DFT results

MS0 run on Ga4Al4Te3Se5 in P3m1, trigonal, neutral V_Te (site 2 of 3), 48-atom cell, from the pure elements (remark: doubtful: it includes the strain energy of another functional's geometry) finished: formation enthalpy = 1.84 eV
DFT (PBEsol) run on V4ZnC2S in P-6m2, hexagonal, neutral Zn_C, 32-atom cell, from the pure elements finished: formation enthalpy = 4.89 eV
DFT (r2SCAN) run on Nb3VRu4 in P4/mmm, neutral V vacancy, 32-atom cell, from the pure elements finished: formation enthalpy = 2.32 eV
DFT (PBEsol) run on Pb3SnS4 in P2_1/m, monoclinic, neutral V_Pb (site 3 of 3), 32-atom cell, from the pure elements finished: formation enthalpy = 1.50 eV
hybrid DFT (HSE06) run on ScAuOSe in P21, neutral O vacancy (site 1 of 2), 32-atom cell, from the pure elements (remark: doubtful: it includes the strain energy of another functional's geometry) finished: formation enthalpy = 5.99 eV
DFT (r2SCAN) run on Pd3Ni in P4/mmm, tetragonal, neutral V_Pd (next to 4 Ni and 8 Pd), 32-atom cell, Pd-rich finished: formation enthalpy = 1.42 eV
DFT-LDA run on InSnSe3 in P-1, triclinic, neutral Se_In, 30-atom cell, from the pure elements (remark: doubtful: it includes the strain energy of another functional's geometry) finished: formation enthalpy = 1.97 eV
r²SCAN+rVV10 run on SiSn in Fmmm, orthorhombic, neutral Li_i, 48-atom cell, Si-rich (remark: doubtful: it includes the strain energy of another functional's geometry) finished: formation enthalpy = -0.33 eV
DFT (r2SCAN) run on K4H3F in I4/mmm, neutral H vacancy (site 2 of 2), 32-atom cell, from the pure elements finished: formation enthalpy = 1.20 eV
r²SCAN+SOC run on Y6As3TeS2 in C2/m, monoclinic, neutral V_As (site 2 of 2), 36-atom cell, from the pure elements (remark: doubtful: it includes the strain energy of another functional's geometry) finished: formation enthalpy = 4.30 eV
DFT (PBEsol) run on In4GaNAs4 in I-4, neutral In vacancy, 30-atom cell, from the pure elements finished: formation enthalpy = 3.63 eV
PET-OMat-S (machine-learned potential) run on AgSn2TeSe3 in R-3m, rhombohedral, neutral Se_Ag, 28-atom cell, from the pure elements finished: formation enthalpy = 0.74 eV
vdW-DF3-opt2 run on Sr2ScPd7P3 in I-4m2, tetragonal, neutral V_P (5-fold site), 26-atom cell, from the pure elements (remark: doubtful: it includes the strain energy of another functional's geometry) finished: formation enthalpy = 2.47 eV
DFT (PBEsol) run on Rb2TcF6 in P-3m1, trigonal, neutral F_i, 27-atom cell, from the pure elements finished: formation enthalpy = -2.08 eV
DFT (PBEsol) run on InAuCuBi in P3m1, trigonal, neutral In_Bi, 36-atom cell, from the pure elements finished: formation enthalpy = -0.27 eV
PET-OMat-S (machine-learned potential) run on Ga6AlAs4Sb3 in P1, neutral Ga-on-As antisite (site 3 of 4), 28-atom cell, from the pure elements finished: formation enthalpy = 1.51 eV